Within r²SCAN, a neutral antimony vacancy defect in In2GaAsSb2 (I-4m2) (30-atom cell, from the pure elements) (remark: doubtful) is found to have a formation energy of 2.5 eV.
A neutral tin vacancy defect (site 8 of 8) in Sn4SiGe3 (Pm) (32-atom cell, from the pure elements) was studied in LDA (remark: doubtful: it includes the strain energy of another functional's geometry), where its formation energy equals 1.7 eV.
Within r²SCAN, a neutral titanium vacancy defect (site 1 of 2) in Ti3VMn4 (P4/mmm) (32-atom cell, from the pure elements) (remark: doubtful: the cells may be in different spin or electronic states, so their differences needn't come from the stated change) is found to have a formation energy of 1.4 eV.
A neutral magnesium vacancy defect in MgSc2RuC (P4/mmm) (30-atom cell, from the pure elements) was studied in r²SCAN, where its formation energy equals 1.3 eV.
Within r²SCAN, a neutral niobium vacancy defect (11-fold site) in Nb5Ga2Sb (I4/mcm) (32-atom cell, from the pure elements) is found to have a formation energy of 2.8 eV.
A neutral chlorine-on-nitrogen antisite defect in Li6NCl3 (P-3m1) (40-atom cell, from the pure elements) was studied in PBEsol, where its formation energy equals 1.7 eV.
A neutral tantalum-on-hafnium antisite defect (next to 3 S and 3 Se) in Hf2TaS2Se4 (P3m1) (36-atom cell, from the pure elements) was studied in vdW-DF3-opt2 (remark: doubtful: it includes the strain energy of another functional's geometry), where its formation energy equals 1.9 eV.
Within HSE06, a neutral Zr vacancy in Zr2AlC (R-3m) (28-atom cell, from the pure elements) (remark: doubtful: it includes the strain energy of another functional's geometry) is found to have a formation energy of 5.9 eV.